DFT results

r²SCAN+rVV10 predicts that trigonal Gd2Rb2STe3 in P3m1 has a magnitude of the Gd spin magnetic moment with spin-orbit coupling of 6.98 Bohr magnetons. r²SCAN+rVV10 predicts that monoclinic BaLiPaTe3 in P21/m has a magnitude of the Pa spin magnetic moment with spin-orbit coupling of 1.32 Bohr magnetons and a net spin magnetisation including spin-orbit coupling of 1.88 μB per formula unit. r²SCAN+rVV10 predicts that trigonal Cs3NpS9U2 in P-3m1 has a magnitude of the Np spin magnetic moment with spin-orbit coupling of 2.72 Bohr magnetons and a net spin magnetisation including spin-orbit coupling of 0.92 μB per formula unit. r²SCAN+U predicts that tetragonal AcBaCrO4 in I4mm has a magnitude of the Cr spin magnetic moment with spin-orbit coupling of 2.39 Bohr magnetons. r²SCAN+rVV10 predicts that monoclinic CGd3I3 in P21/m has a magnitude of the Gd spin magnetic moment with spin-orbit coupling of 7.00 Bohr magnetons and a magnitude of the C spin magnetic moment with spin-orbit coupling of 0.16 Bohr magnetons. r2SCAN predicts that FeRuIrGa in F-43m has a magnitude of the Fe spin magnetic moment with spin-orbit coupling of 3.30 Bohr magnetons, a magnitude of the Ru spin magnetic moment with spin-orbit coupling of 0.57 Bohr magnetons, a magnitude of the Ir spin magnetic moment with spin-orbit coupling of 0.38 Bohr magnetons and a net spin magnetisation including spin-orbit coupling of 4.18 μB per formula unit. r2SCAN gives tetragonal Pt5V4Zn in P4/mmm a magnitude of the V spin magnetic moment with spin-orbit coupling of 1.16 Bohr magnetons. r2SCAN predicts that cubic O6PuRa2Sn in Fm-3m has a magnitude of the Pu spin magnetic moment with spin-orbit coupling of 3.36 Bohr magnetons. r2SCAN gives Bi3OsO8 in P-1 a magnitude of the Os spin magnetic moment with spin-orbit coupling of 0.32 Bohr magnetons. r²SCAN+U predicts that TlCuF3 in I4/mcm has a magnitude of the Cu spin magnetic moment with spin-orbit coupling of 0.78 Bohr magnetons. r²SCAN+rVV10 gives tetragonal Br2O2Re in I4/mmm a magnitude of the Re spin magnetic moment with spin-orbit coupling of 0.19 Bohr magnetons. r²SCAN+rVV10 gives orthorhombic KAgCmTe3 in Cmcm a size of the spin moment μ_S per curium atom with spin-orbit interaction included of 6.64 Bohr magnetons.